First-principles data

Ba3Bi4Sc2 in C2/m, +1.5% isotropic strain within the (100) plane by DFT-r2SCAN => hole effective mass (harmonic mean over directions) 0.513 m0, ΔE vs. the undeformed cell 2.054 meV per atom, ⟨σ∥⟩ (tension positive) 0.614 GPa
LiSr2AuO4 in P4/mmm by DFT-r2SCAN => hole effective mass (harmonic mean over directions) 1.340 m0